Calculated properties

Task: estimate the r2SCAN shifted to the HSE06 gap result for NaPuO<sub>2</sub>(CO<sub>3</sub>) [P6<sub>3</sub>/mmc, No. 194].
Answer: onset of direct absorption at 1 per μm 5.52 eV, calculated onset above band gap 0.98 eV, onset of direct absorption at 10 per μm 7.43 eV, direct absorption at 589 nm 0.00 per μm and efficiency of an ideal solar cell 0.5 μm thick by direct absorption 0.0 %

Q: What does r2SCAN+U shifted to the HSE06 gap give for Ag<sub>2</sub>NiScF<sub>7</sub> [Imm2, No. 44]?
A: The onset of direct absorption at 1 per μm is 5.10 eV, the calculated onset above band gap is 1.10 eV, the onset of direct absorption at 10 per μm is 6.52 eV, the direct absorption at 589 nm is 0.00 per μm and the efficiency of an ideal solar cell 0.5 μm thick by direct absorption is 0.0 %.

Task: estimate the r2SCAN shifted to the HSE06 gap + spin-orbit coupling result for Rb2TlCaBr5 [P4/mmm].
Answer: onset of direct absorption at 1 per μm 3.84 eV, calculated onset above band gap 0.00 eV, onset of direct absorption at 10 per μm 4.23 eV, direct absorption at 589 nm 0.00 per μm and efficiency of an ideal solar cell 0.5 μm thick by direct absorption 0.2 %

Task: estimate the r2SCAN shifted to the HSE06 gap result for Rb<sub>3</sub>CaCd<sub>2</sub>F<sub>9</sub> [P-3m1, No. 164].
Answer: onset of direct absorption at 1 per μm 7.01 eV, calculated onset above band gap 0.66 eV, onset of direct absorption at 10 per μm 7.74 eV, direct absorption at 589 nm 0.00 per μm and efficiency of an ideal solar cell 0.5 μm thick by direct absorption 0.0 %

Task: estimate the r2SCAN+U shifted to the HSE06 gap result for NaMnO<sub>2</sub> (sodium manganese dioxide) [Pmmn, No. 59].
Answer: onset of direct absorption at 1 per μm 4.00 eV, calculated onset above band gap 0.57 eV, onset of direct absorption at 10 per μm 5.00 eV, direct absorption at 589 nm 0.00 per μm and efficiency of an ideal solar cell 0.5 μm thick by direct absorption 0.4 %

Task: estimate the r2SCAN shifted to the HSE06 gap result for K<sub>2</sub>SrBe<sub>2</sub>F<sub>8</sub> [R-3m, No. 166].
Answer: onset of direct absorption at 1 per μm 9.78 eV, calculated onset above band gap 0.09 eV, onset of direct absorption at 10 per μm 10.35 eV, direct absorption at 589 nm 0.00 per μm and efficiency of an ideal solar cell 0.5 μm thick by direct absorption 0.0 %

Task: estimate the r2SCAN shifted to the HSE06 gap result for RbHgF<sub>2</sub> [Pm, No. 6].
Answer: onset of direct absorption at 1 per μm 4.12 eV, calculated onset above band gap 1.02 eV, onset of direct absorption at 10 per μm 4.28 eV, direct absorption at 589 nm 0.00 per μm and efficiency of an ideal solar cell 0.5 μm thick by direct absorption 0.0 %

Task: estimate the r2SCAN+rVV10 shifted to the HSE06 gap result for Rb4PdAs2S8 [P-1].
Answer: onset of direct absorption at 1 per μm 3.03 eV, calculated onset above band gap 0.19 eV, onset of direct absorption at 10 per μm 3.52 eV, direct absorption at 589 nm 0.00 per μm and efficiency of an ideal solar cell 0.5 μm thick by direct absorption 4.0 %